Simulation summary

Q: What does PET-OMat-S (machine-learned potential) give for orthorhombic CoPtNiAl (Pmmm, #47)?
A: The V/N is 12.6 Å^3/atom.